Simulation summary

Compound	Space group	Functional	Elastic Debye temperature [K]
In₅PAs₃Sb	Imm2	GGA-PBEsol	233.6
Ga2AlN2P	Imm2	MACE-MPA-0 (machine-learned potential)	489.1
AuCuGa₂O₄	P6̄m2	HSE	405.4
ZnTaVO₆	P1	HSE	298.2
Rh₄Cu	I4/m	GGA-PBEsol	466.1
Ca2MgS3	P-3m1	GGA-PBEsol	478.5
NaLiGa₂S₄	I4̄	GGA-PBEsol	274.7
RuPt2Li	P4/mmm	GGA-PBEsol	344.7
Y2VSbO8	I-4m2	GGA-PBEsol	443.5
SrWO4	P2/c	PET-OMAD-S (machine-learned potential)	334.5
PdAgO₂	C2/m	GGA-PBEsol	274.7
TiNi2Al9	P-1	MEAM (force field)	458.1
Ir₂Cu	I4/mmm	GGA-PBEsol	379.2
SrAsH	R3m	PBEsol+D3	284.2
Zn₃SeTe₂	P6₃mc	SOGGA	231.6
KInO2	Pna21	GGA-PBEsol	257.9
ScMgAl	Imma	HSE	514.4
Sr₂CdO₃	Imm2	GGA-PBEsol	403.4
V₃C	Cmcm	GGA-PBEsol	710.1
Ti₂TaSi₆	C222	GGA-PBEsol	666.4
PbBi₂TiO₆	R3	GGA-PBEsol	183.4
K₂HgBrCl₃	Cm	GGA-PBEsol	154.9
B2Al2PSb2As	C2	PET-OMAD-S (machine-learned potential)	399.0
Sc₄In₂YN₇	R3m	GGA-PBEsol	652.5